- Al2 P1 Sb1 (space group I-42d): r²SCAN with spin–orbit coupling undoped a-axis Seebeck coefficient at 900 K -374 μV/K, Seebeck coefficient S_c of the undoped material at 900 K -32 μV/K
- Ag2 Cd1 Se3 Si1 Te1 (space group Cm): HSE06 with spin–orbit coupling Seebeck coefficient at zero doping and T = 900 K -435 μV/K
- Cd4 Hg1 Te5 (space group R3m): HSE06 with spin–orbit coupling undoped a-axis Seebeck coefficient at 600 K -430 μV/K, undoped a-axis Seebeck coefficient at 900 K -309 μV/K
- Ag1 Ga1 Ge1 Se4 (space group I-4): r²SCAN with spin–orbit coupling Seebeck coefficient at zero doping and T = 900 K -669 μV/K